crystal, symmetry, theory, lattice constant a [Å], lattice constant c [Å], density [g/cm³], mean distance to the nearest neighbour [Å]
Cd2SeTe, P3m1, PBE, 4.518, 7.394, 5.481, 2.725